Simulation summary

HSE06 on r2SCAN+rVV10 geometries run on polar orthorhombic (Pca21) ZrO2 with Pb on 3.12% of the cation sites and compensating vacancies on 1.56% of the O sites, stress-free, one quasi-random Zr31PbO63 cell, uniform polarization reversal with the polar and spacer layers swapping roles (remark: not checked against measurements) finished: energy barrier to polarisation reversal, ΔE_b = 46.3 meV per formula unit
CCSD(T) with measured sublimation enthalpies and rev-vdW-DF2's formation energy of the solid run on reaction 31 Ni(CH2CHCH2)Cp(g) + 12 SiCl4(g) + 55 H2(g) → Ni31Si12(s) + 31 CpH(g) + 31 CH3CHCH2(g) + 48 HCl(g) finished: 298 K reaction enthalpy = -1.64 eV